First-principles data

reaction MoH2Cp2* + O* → MoH2(Cp)* + cyclo[CH(O)CHCHCHCH]* on Mo(321) precovered with 10.8 O per nm², slab cell with a surface area of 1.67 nm² | RPBE//rev-vdW-DF2 (remark: an adsorbate's ring lies on the surface, and has nearly left its metal; an adsorbed state may be short-lived; it may split as it lands; the barrier may be far too high, as the path may not begin at the reactant's lowest pose; the layer rearranges into a higher form than its reference, and a lower one may exist; the barrier may be too low, as DFT didn't follow the whole path; DFT didn't follow the whole path) | Ea relative to separately adsorbed reactants: 2.57 eV
reaction of adsorbed cyclo[C(O)CCHCHCHCH] with adsorbed O to adsorbed cyclo[C(O)CCCHCHCH] and OH on Ir(100) | RPBE//rev-vdW-DF2 (remark: the barrier may be too low, as DFT didn't follow the whole path) | Ea relative to separately adsorbed reactants: 1.05 eV
reaction Ru(CH2CHCHCH2)(PhEt)* + O* → Ru(PhEt)* + CH2CHCHCH2O* on Ru(0001) precovered with 7.5 O per nm², 1.59 nm² cell, PhEt: ethylbenzene | optB88-vdW//rev-vdW-DF2 (remark: the same calculation in rev-vdW-DF2 missed its lab check on clean surfaces' barriers; an adsorbate's ring lies on the surface, and has nearly left its metal; an adsorbed state may be short-lived; the barrier may be far too high, as the path may not begin at the reactant's lowest pose; only an estimate, as no saddle converged) | Ea relative to separately adsorbed reactants: 2.03 eV
reaction of adsorbed RhCl(CO)₂ with adsorbed B to give adsorbed Rh(CO)₂ and adsorbed BCl on Rh(211) pre-covered with 10.3 B atoms per nm², slab cell with a surface area of 1.07 nm² | optB88-vdW//rev-vdW-DF2 (remark: the same calculation in rev-vdW-DF2 missed its lab check on clean surfaces' barriers; it may split as it lands; the surface itself rearranges) | Ea relative to separately adsorbed reactants: 0.91 eV
AlH₃* + NiCl₂* -> AlH₃Cl* + NiCl* on Al-terminated NiAl (100) | rev-vdW-DF2 (remark: this method missed its lab check) | Ea relative to separately adsorbed reactants: 0.52 eV
formation of RuCl3* and AlCl* from RuCl4* and Al* on the Al/Ru-terminated RuAl (110) facet | rev-vdW-DF2 (remark: this method missed its lab check) | Ea relative to separately adsorbed reactants: 0.63 eV
the reaction Si2H6* + Cl* → SiH3SiH2* + HCl* on Si-terminated tetragonal MoSi2(112) precovered with 4.8 Cl per nm², 1.24 nm² cell | RPBE//rev-vdW-DF2 (remark: the surface itself rearranges; the layer rearranges into a higher form than its reference, and a lower one may exist) | Ea relative to separately adsorbed reactants: 1.45 eV | reverse activation barrier from the separately adsorbed products: 0.76 eV | change in transition-state energy from the clean surface, with both energies relative to the gas: 1.15 eV
reaction Hf(N(CH3)2)2* + H* → Hf(N(CH3)2)* + HN(CH3)2* on Hf/N-terminated HfN(100) | r²SCAN+rVV10//rev-vdW-DF2 (remark: the same calculation in rev-vdW-DF2 missed its lab check; the saddle is only one stage's, and another may be higher; a much lower path may exist; DFT didn't follow the whole path) | Ea relative to separately adsorbed reactants: 2.80 eV
reaction ZrF* + H* → Zr* + HF* on Si-terminated ZrSi2(021) (axes c < a < b) | r²SCAN+rVV10//rev-vdW-DF2 (remark: the same calculation in rev-vdW-DF2 missed its lab check; the saddle is only one stage's, and another may be higher; DFT didn't follow the whole path) | Ea relative to separately adsorbed reactants: 2.76 eV
reaction NiCp(NO)* + H* → Ni(NO)* + CpH* on Ni/Si-terminated NiSi(111) precovered with 2.6 H per nm², slab cell with a surface area of 1.16 nm² | optB88-vdW//rev-vdW-DF2 (remark: the same calculation in rev-vdW-DF2 missed its lab check on clean surfaces' barriers; the layer rearranges into a higher form than its reference, and a lower one may exist; a lower path, on which other bonds change too, may exist; only an estimate, as no saddle converged; further bonds break past the saddle) | Ea relative to separately adsorbed reactants: 2.04 eV
step ScBr₃* + H* -> ScBr₂* + HBr* over Sc/Si-terminated ScSi(010), axes c < a < b | RPBE//rev-vdW-DF2 (remark: the path's real top is probably higher; probably too high; only an estimate, as no saddle converged; the top lies below the separated reactants or products) | Ea relative to separately adsorbed reactants: 2.77 eV
the reaction WOF4* + H* → WOF3* + HF* on Si-terminated tetragonal WSi2(112) precovered with 7.2 H per nm², 1.24 nm² cell | r²SCAN+rVV10//rev-vdW-DF2 (remark: the same calculation in rev-vdW-DF2 missed its lab check on clean surfaces' barriers; the layer rearranges into a higher form than its reference, and a lower one may exist) | Ea relative to separately adsorbed reactants: 1.47 eV
reaction Cu(hfac)2* + H* → Cu(hfac)* + Hhfac* on Al-terminated θ-CuAl2(001) precovered with 10.9 H per nm², 1.83 nm² cell, Hhfac: hexafluoroacetylacetone (enol), hfac: hexafluoroacetylacetonate | rev-vdW-DF2 (remark: this method missed its lab check on clean surfaces' barriers; the surface itself rearranges; the layer rearranges into a higher form than its reference, and a lower one may exist; it may split as it lands; only an estimate, as no saddle converged) | Ea relative to separately adsorbed reactants: 0.89 eV
the reaction BH3* + F* → BH2* + HF* on Pt(111) | r²SCAN+rVV10//rev-vdW-DF2 (remark: the same calculation in rev-vdW-DF2 missed its lab check; only an estimate, as no saddle converged; the top lies below the separated reactants or products) | Ea relative to separately adsorbed reactants: -0.01 eV